DFT results

LAK on r2SCAN geometries predicts that an O atom (bonded to 1 In, 1 Ga and 2 Zn; 3.48 Å from the defect) at interstitial H (charge +1; as a hydroxyl; nearest metals Zn at 2.3 Å, In at 2.5 Å, Zn at 2.8 Å, In at 2.9 Å and Zn at 3.1 Å) in amorphous InGaZnO₄ quenched at 270 K/ps (remark: such values missed their lab check; a learned potential made the glass) has a quadrupole coupling C_Q of ¹⁷O of -1.95 MHz.